Task: estimate the PET-MAD-S 1.6 (machine-learned potential) result for FrLuS2 [P6_3/mmc].
Answer: elastic constant C44 17.71 GPa, Poisson's ratio (Hill average) 0.262, longitudinal speed of sound in a polycrystal 3.412 km/s, transverse speed of sound in a polycrystal 1.937 km/s and elastic Debye temperature 209.5 K

Q: What does PET-MAD-S 1.6 (machine-learned potential) give for TaMo6 [R-3m]?
A: The elastic constant C44 is 96.18 GPa, the Poisson's ratio (Hill average) is 0.274, the longitudinal speed of sound in a polycrystal is 5.175 km/s, the transverse speed of sound in a polycrystal is 2.889 km/s and the elastic Debye temperature is 379.8 K.